When In2O6SiZn [R-3] (+3% biaxial strain in (0001), no Poisson relaxation) is calculated with DFT (PBE), the average nearest-neighbor distance ⟨d_NN⟩ is 1.948 Å, the smallest first-neighbour distance of indium is 2.154 Å and the largest In–ligand distance in the first coordination shell is 2.154 Å.

When cubic perovskite lead zirconium oxide is calculated with rVV10, the bulk modulus K is 158 GPa. Measurements on PbZrO3 (orthorhombic perovskite, Pbam) find a bulk modulus of 154 GPa.

We ran DFT (PBEsol) on Co3Ni2Si10 [C2/m] (uniaxial strain ε = -3% along [100]) and found that its calculated E_g is 0.0 eV.

We ran DFT (PBE) on AgCu2HgLa4Sb8 [I-42m] (uniaxial strain ε = -1% along [001]) and found that its volume is 26 Å^3/atom.

When BaCd2P2 [P-3m1] (ε_biax = +0.8% in the (0001) plane) is calculated with DFT (PBEsol), the hole effective mass (harmonic mean over directions) is 0.134 m_e.

When gallium(III) nitride (GaN) [P-6m2] (under 10 GPa) is calculated with DFT (PBEsol), the calculated E_g is 0.0 eV. In experiments on GaN (P63mc) at ambient pressure, the band gap is 3.39 eV (bulk).

We ran PET-OMAD-S (machine-learned potential) on AgAlNbRu [F-43m] and found that its volume is 15 Å^3/atom.

We ran DFT (LDA) on O6Pb2SnTi [P4/mmm] and found that its volume is 13 Å^3/atom.

We ran SevenNet-0 (machine-learned potential) on BiCuSe2 [R3m] and found that its lowest zone-centre optic mode frequency (negative when imaginary) is 18.31 cm^-1.

When a sheet of Sb6STe8 (+0.8% biaxial strain in its plane) is calculated with DFT (PBEsol), the average nearest-neighbor distance ⟨d_NN⟩ is 2.980 Å, the thickness between the outermost atoms is 7.219 Å, the smallest first-neighbour distance of antimony is 2.929 Å and the largest Sb–ligand distance in the first coordination shell is 3.124 Å.

We ran DFT (LDA) on PbSi5C3Ge3 [P3m1] (remark: doubtful: it includes the strain energy of another functional's geometry) and found that its formation energy per atom is 0.5 eV/atom.

We ran DFT (PBE) on a two-dimensional crystal of Se4SnTi (isotropic in-plane strain of +0.75%) and found that its E(ε) − E(0) is 0.929 meV/atom and its mean in-plane stress (σ_xx + σ_yy)/2 (negative in compression) is 0.526 N/m.